DFT results

Formula & System & Method & Remark & Smallest interatomic distance between non-bonded adsorbate F and surface In atoms [Å] & Largest change in carbon-fluorine bond length on adsorption [Å] \\
\hline
octafluorocyclobutane adsorbed on bare In0.5Ga0.5As(110) & molecularly adsorbed at 0.69 per nm² & r2SCAN+rVV10 & the alloy is an ordered stand-in & 2.87 & -0.013 \\